Q: What does TPSS give for hexagonal Ge2Mo (0001) (space group P6_222) (9.0 Å film)?
A: The work function is 4.2 eV.

Q: What does vdW-DF3-opt2 give for the (110) surface of BSi2P (space group I-42d) (8.8 Å film)?
A: The work function is 4.9 eV.

Q: What does r2SCAN give for the (10-10) surface of Fe2Co3Ge (space group P-3m1) (6.9 Å film)?
A: The work function is 4.4 eV.

Q: What does PBEsol give for cubic Al3U (111) (space group Pm-3m) (9.7 Å film) (remark: not the ground state; doubtful)?
A: The work function is 3.6 eV.

Q: What does r2SCAN+D3(BJ) give for a sheet of TaSn3S6Se2 (space group Pm) (2 layers) (remark: doubtful)?
A: The work function is 5.4 eV.

Q: What does r2SCAN+D3(BJ)-ATM+SOC give for cubic AgAuMg2 (110) (space group Fm-3m) (13.9 Å film)?
A: The work function is 4.1 eV.

Task: estimate the GAM result for Ni substituting for Rh in a sheet of RhAlCl6 (1 in 4).
Answer: work function 6.9 eV

Task: estimate the r2SCAN result for orthorhombic N2NbV (100) (space group Imm2) (4.3 Å film).
Answer: work function 3.9 eV

Q: What does HSE06 give for orthorhombic Ag4CuIn (010) (space group Amm2) (7.4 Å film) (remark: doubtful)?
A: The work function is 4.0 eV.

Q: What does LDA give for tetragonal Ag2Au2BiSn (100) (space group I4mm) (6.2 Å film)?
A: The work function is 4.6 eV.

Task: estimate the r2SCAN result for rhombohedral AsPSc2 (11-20) (space group R-3m) (5.6 Å film).
Answer: work function 4.3 eV

Task: estimate the PBEsol result for a film with its surfaces parallel to the (100) planes of Al3Ta2 (about 9 Å thick, with Ge for the outermost Al).
Answer: work function 4.2 eV